Computed values

Within r2SCAN meta-GGA, Ru2CoAl4 [R-3m] is found to have an elastic constant C$_{33}$ of 285.2 GPa, an elastic constant C$_{44}$ of 53.92 GPa, a polycrystalline Poisson's ratio ν (Hill average) of 0.321, an isotropic aggregate V$_P$ of 6.475 km s⁻¹, a S-wave velocity of the polycrystalline material of 3.328 km s⁻¹ and a Debye temperature (elastic) of 459.1 K. Cr$_3$Fe [Cmcm] was studied in PET-OMat-S (machine-learned potential), where its lowest q = 0 optical phonon frequency ν$_{opt}$ (minus sign if imaginary) equals 140.6 1/cm. Within HSE06 hybrid DFT, Cr$_2$GaN [R$\bar{3}$m] is found to have a computed energy band gap of 0.00 eV. CsRbHg$_4$As$_2$ [Pmm2] was studied in MACE-MPA-0 (machine-learned potential), where its formation energy equals -0.14 eV atom⁻¹. Within r2SCAN meta-GGA, Al$_3$B$_4$N$_7$ [R3m] (uniaxial strain ∥ [11$\bar{2}$0]: -1%) is found to have a directional harmonic mean hole mass ⟨1/m$_h$*⟩⁻¹ of 0.886 m₀, an E$_{strain}$ of 1.099 meV per atom and a uniaxial stress (+ tensile, − compressive) of -4.199 GPa. Within PET-OMat-S (machine-learned potential), NiRu$_4$Al$_5$ [P3m1] is found to have an elastic constant C$_{44}$ of 3.50 GPa and a polycrystalline Poisson's ratio ν (Hill average) of 0.410. Within DFT (PBEsol), Co$_4$Ni$_3$Cu [P2/m] (uniaxial strain ∥ [010]: -1%) is found to have a largest Ni–ligand distance in the first coordination shell of 2.494 angstrom and a mean lateral strain ε$_{lat}$ of 0.273 %. Within DFT (PBEsol), Cu$_2$InAlS$_2$TeSe [P1] is found to have a directional harmonic mean hole mass ⟨1/m$_h$*⟩⁻¹ of 0.310 m₀.